## MoZrCN (space group R3m)
DFT (LDA) results
remark: doubtful: it includes the strain energy of another functional's geometry
formation energy: -0.95 eV per atom

## Al4PtNiIr4Mn2Hf4 (space group I-42m)
MACE-MPA-0 (machine-learned potential) results
formation energy: -0.78 eV per atom

## AlCo3S4 (space group I-42m)
BLYP results
remark: doubtful: it includes the strain energy of another functional's geometry
formation energy: -0.58 eV per atom

## Ag8Ga (space group I4/mmm)
OFR2 results
remark: doubtful: it includes the strain energy of another functional's geometry
formation energy: 0.00 eV per atom

## Pt2NiGe (space group Fmmm)
PET-OMat-S (machine-learned potential) results
formation energy: -0.32 eV per atom

## Sn8PtNi7 (space group P-3m1)
DFT (r2SCAN) results
formation energy: -0.26 eV per atom

## KTiTe2 (space group R3m)
PET-OMat-S (machine-learned potential) results
formation energy: -0.84 eV per atom

## CuNi6Pt (space group P4/mmm)
vdW-DF-cx results
remark: doubtful: it includes the strain energy of another functional's geometry
formation energy: 0.00 eV per atom

## Ga3PAs2 (space group Immm)
hybrid DFT (HSE06) results
formation energy: -0.02 eV per atom

## CuAuO (space group Cmcm)
SOGGA11 results
formation energy: 0.12 eV per atom

## PbTeS4 (space group P2/m)
r2SCAN+rVV10 results
remark: doubtful: it includes the strain energy of another functional's geometry
formation energy: -0.05 eV per atom

## CuBa4 (space group Fdd2)
MACE-MPA-0 (machine-learned potential) results
formation energy: 0.02 eV per atom

## GaSb3S3Te3 (space group Pm)
MACE-MPA-0 (machine-learned potential) results
remark: doubtful: it includes the strain energy of another functional's geometry
formation energy: -0.19 eV per atom

## zinc(II) sulfide (space group P42/mnm)
BEEF-vdW results
formation energy: -0.83 eV per atom
experimental value: ZnS (sphalerite, F-43m): formation enthalpy = -202.9 kJ/mol (298 K)

## Ti2InSi (space group P4/mmm)
AM05 results
remark: doubtful: it includes the strain energy of another functional's geometry
formation energy: -0.45 eV per atom

## AlNiPt2Co2 (space group C2/m)
DFT (r2SCAN) results
remark: doubtful: it includes the strain energy of another functional's geometry
formation energy: -0.32 eV per atom

## AgPt4Mg (space group F-43m)
hybrid DFT (HSE06) results
formation energy: -0.38 eV per atom

## GaRh3 (space group I4/mmm)
PET-OMat-S (machine-learned potential) results
formation energy: -0.32 eV per atom

## IrTi7 (space group Fm-3m)
DFT-PBEsol results
formation energy: -0.12 eV per atom

## TaRuFeIn (space group F-43m)
DFT-PBEsol results
formation energy: -0.17 eV per atom

## LiHf3O6 (space group Cm)
AM05 results
remark: doubtful: it includes the strain energy of another functional's geometry
formation energy: -3.23 eV per atom

## In2Cu9Ge (space group P4/mmm)
DFT-PBEsol results
formation energy: 0.01 eV per atom

## CoMgGe (space group P4/nmm)
PET-OMat-S (machine-learned potential) results
formation energy: -0.29 eV per atom

## Mg2Hg5Te7 (space group R-3m)
DFT (r2SCAN) results
formation energy: -0.29 eV per atom